Calculated properties

formula & theory & shortest Rh-Rh distance [Å] \\
\hline
the Σ9 (221)[1-10] symmetric tilt grain boundary in fcc Rh & DFT-r2SCAN & 2.49 \\